compound  symmetry  system  theory  remark  result
Mg$_2$V$_3$O$_8$  P6$_3$mc  lattice fixed to that of Mg$_2$Mo$_3$O$_8$  PBEsol+DMFT  -  largest screened d-shell local moment in the paramagnetic phase 0.721 μ_B; largest instantaneous d-shell magnetic moment 1.585 μ_B; m*/m$_{band}$ 2.232
CaRu$_2$GeAs  I4mm  -  PBEsol+DMFT  -  largest screened d-shell local moment in the paramagnetic phase 0.077 μ_B; largest instantaneous d-shell magnetic moment 1.432 μ_B; m*/m$_{band}$ 1.124
Ni3AgN  Pm-3m  +1.5% biaxial strain in the (001) plane  PBEsol+DMFT  -  largest screened d-shell local moment in the paramagnetic phase 0.298 μ_B; largest instantaneous d-shell magnetic moment 1.062 μ_B; m*/m$_{band}$ 1.881
Ti$_4$Ir$_3$PtGe$_4$  P$\bar{4}$3m  -  PBEsol+DMFT  -  largest screened d-shell local moment in the paramagnetic phase 0.218 μ_B; largest instantaneous d-shell magnetic moment 1.562 μ_B; m*/m$_{band}$ 1.129
2H-NbS$_2$  -  (0001) plane strained biaxially by +1.2%  PBEsol+DMFT  -  largest screened d-shell local moment in the paramagnetic phase 0.266 μ_B; largest instantaneous d-shell magnetic moment 1.693 μ_B; m*/m$_{band}$ 1.199
YFeO3  R-3c  on the lattice of LaFeO3  PBEsol+DMFT  -  largest screened d-shell local moment in the paramagnetic phase 4.686 μ_B; largest instantaneous d-shell magnetic moment 4.715 μ_B
HfZrTiN$_2$  R3m  -  PBEsol+DMFT  -  largest screened d-shell local moment in the paramagnetic phase 0.073 μ_B; largest instantaneous d-shell magnetic moment 1.489 μ_B; m*/m$_{band}$ 1.074
Ni$_2$Ga$_2$Sn  P$\bar{3}$m1  -4.5% (0001) biaxial strain, out-of-plane dimension fixed  PBEsol+DMFT  -  largest screened d-shell local moment in the paramagnetic phase 0.021 μ_B; largest instantaneous d-shell magnetic moment 0.929 μ_B; m*/m$_{band}$ 1.093
LuNbO$_4$  Cmcm  -  PBEsol+DMFT  -  largest screened d-shell local moment in the paramagnetic phase 0.027 μ_B; largest instantaneous d-shell magnetic moment 1.400 μ_B
SnMoO$_4$  I4$_1$md  -  PBEsol+DMFT  not the ground state  largest screened d-shell local moment in the paramagnetic phase 1.750 μ_B; largest instantaneous d-shell magnetic moment 2.159 μ_B
Ta$_2$NbN$_3$  P$\bar{6}$2c  -  PBEsol+DMFT  -  largest screened d-shell local moment in the paramagnetic phase 0.000 μ_B; largest instantaneous d-shell magnetic moment 1.569 μ_B; m*/m$_{band}$ 1.024
NbWMoMn  Imm2  -  PBEsol+DMFT  -  largest screened d-shell local moment in the paramagnetic phase 0.242 μ_B; largest instantaneous d-shell magnetic moment 1.959 μ_B; m*/m$_{band}$ 1.178